DFT results

r2SCAN+rVV10 predicts that a free-standing (110) slab of polar orthorhombic (Pca21) HfO2 with 4 cation layers (without surface passivation, polar axis along [001]) (remark: the same calculation in HSE06 missed its lab check; the k-mesh can miss a band edge) has a mean bulk-based ionization potential (IP) of the top and bottom surfaces of 6.25 eV.